α-cristobalite SiO2(101) with 4.9 single silanols per nm², band of the O-H stretch of hydrogen-bonded OH bonded to Si (one mode per cell) at the reacting site before the step Ga-O-H* + HfCl4 → Ga-O-HfCl3* + HCl (earlier: GaMe3 binds at O-H and loses Me as CH4, then H2O replaces the grafted group's Me with OH, releasing CH4 (twice)), 1.6 nm² cell / DFT (PBEsol) (remark: not checked against measurements; another conformer than in r2SCAN+rVV10; rough, from few k-points) / sum of the two in-plane components of the infrared intensity per cell 1100 km/mol